Computed values

GFN1-xTB (tight binding) run on ZrTi3O8 [Cm], +1.6% biaxial strain in the (100) plane (remark: doubtful) finished: effective mass of electrons = 3.45 m_e
revPBE run on WMoS4, 2D sheet finished: calculated band gap Eg = 1.71 eV
PBE+D3(BJ) run on BiSbTe3 [Cm, no. 8] finished: E_rel (reference: Cm ordering, 41% unlike pairs) = 1.643 meV/atom
GGA-PBE run on TiSn3Se8 [P2/m, no. 10], (100) plane strained biaxially by +2.25% finished: calculated band gap Eg = 0.00 eV
CHGNet 0.3.0 (machine-learned potential) run on face-centered cubic Cu, under uniaxial strain of +2.4% in the [111] direction finished: strain energy Es = 3.047 meV/atom, uniaxial stress (+ tensile, − compressive) = 3.373 GPa
PBE+U run on Sr3InMnO6 [C2/c] finished: mean atomic volume = 14.4 Å³/atom
PBE+U run on Mg6VO8 [I4/mmm, no. 139] finished: mean atomic volume = 10.2 Å³/atom
GGA-PBE run on WN [P63/mmc, no. 194], under uniaxial strain of +1.5% in the [1-100] direction finished: average transverse strain = -0.364 %
MACE-MPA-0 (machine-learned potential) run on Ge4HfSnO8 [P2/m, no. 10] (remark: doubtful: it relaxed to a cell whose proportions differ from the given one's by over 8%) finished: isotropic shear modulus μ (Hill approximation) = 21.26 GPa, aggregate Young's modulus Y (VRH) = 56.79 GPa, ν (Hill average) = 0.335, aggregate compressional wave velocity VP = 3.970 km s⁻¹, speed of sound (shear waves, polycrystal) = 1.977 km s⁻¹, θD from elastic constants = 264.3 K
MACE-MPA-0 (machine-learned potential) run on Sr2HfRuO6 [C2/m], -1% biaxial strain in the (001) plane finished: strain energy Es = 1.859 meV/atom, average in-plane stress (tensile positive) = -2.247 GPa
GGA-PBE run on β-Sn finished: DOS within ~0.2 eV of EF = 0.483 states/eV per atom, average electron speed at the Fermi level = 12.62 10⁵ m/s
SevenNet-l3i5 (machine-learned potential) run on AgF2H [R-3m, no. 166] finished: frequency of the lowest Γ-point optical mode (negative values denote imaginary frequencies) = 78.70 cm-1
MACE-MPA-0 (machine-learned potential) run on BiScO3 [I4/mcm, no. 140] finished: enthalpy of formation = -2.39 eV atom⁻¹
MEAM (force field) run on B20 PtAl, at 2 GPa finished: mean atomic volume = 14.4 Å³/atom
rSCAN run on BaFe2ZrO6 [P4/mmm] finished: net magnetization = 0.78 Bohr magnetons per atom
GGA-PBE run on Ge2BiSbTe5 [Cm, no. 8] finished: min. Te–1NN distance = 2.731 Å, d_max from Te to its first coordination shell = 3.486 Å
PBE+D3(BJ) run on In8Te3Se3S2 [P3m1], +1.5% shear strain between [1-100] and [0001] finished: strain energy Es = 0.204 meV/atom, shear component of the stress tensor = 0.143 GPa
r²SCAN run on MgCuO2 [Ama2, no. 40] (remark: doubtful: it includes the strain energy of another functional's geometry) finished: enthalpy of formation = -1.67 eV atom⁻¹
GGA-PBE run on PbSiCTe [R3m] (remark: doubtful: the gap is so narrow that the bands may be inverted) finished: effective mass of electrons = 0.27 m_e
GGA-PBEsol run on high quartz (SiO2), (10-10) plane strained biaxially by +3% (remark: doubtful) finished: direction-averaged hole mass mh (harmonic mean) = 2.419 m_e
HSE06@PBE run on CdZnGe4O10 [Amm2, no. 38] finished: calculated direct gap Eg,dir = 3.639 eV
PET-OMAD-S+D3(BJ) (machine-learned potential) run on TiAsCl [P3m1, no. 156], (0001) plane strained biaxially by -1% finished: frequency of the lowest Γ-point optical mode (negative values denote imaginary frequencies) = 153.5 cm-1
HSE06@PBE run on MgCdAlGa3Se8 [R3m, no. 160] finished: calculated direct gap Eg,dir = 1.472 eV
DFT-LDA run on Pb4SiGe5 [Imm2, no. 44] finished: DOS within ~0.2 eV of EF = 0.152 states/eV per atom
GGA-PBEsol run on 2H-AlP, under uniaxial strain of +1% in the [11-20] direction finished: average transverse strain = -0.266 %
GGA-PBEsol run on Y2Sc2InGa2N7 [Imm2, no. 44] finished: mean atomic volume = 11.8 Å³/atom
GGA-PBE run on YSc2In2N5 [Immm], +1.6% biaxial strain in the (001) plane, other dimensions held (remark: doubtful) finished: mean high-frequency relative permittivity = 10.58, orientationally averaged refractive index in the long-wavelength limit = 3.252
PET-OMAD-S (machine-learned potential) run on HfTi2VSi4 [Pmm2, no. 25] finished: enthalpy of formation = -0.52 eV atom⁻¹
GW (G0W0 from PBE) run on GeSiO4 [Cmmm, no. 65] finished: calculated band gap Eg = 5.17 eV
GGA-PBE run on ZrGePbO6 [P2, no. 3] (remark: doubtful: it includes the strain energy of another functional's geometry) finished: enthalpy of formation = -1.74 eV atom⁻¹
r²SCAN run on RuV2WO10 [Pmn21] finished: mean atomic volume = 15.4 Å³/atom
PET-OMat-S (machine-learned potential) run on Rb4CuAsBr3 [P-6m2, no. 187] finished: bulk modulus K = 12 GPa